At the DFT (r2SCAN) level, W substituting for Si at the (011) twin boundary in MnP-type NiSi (1.51 solute atoms per nm²) (remark: the solute changed the boundary's structure) shows a nearest-neighbour W–Ni spacing (minimum) of 2.42 Å, a nearest-neighbour W–Si spacing (minimum) of 2.61 Å, a QTAIM (Bader) atomic charge of the W solute of 0.76 e and a segregation-induced normal expansion of the grain boundary, relative to the undecorated boundary of 0.15 Å.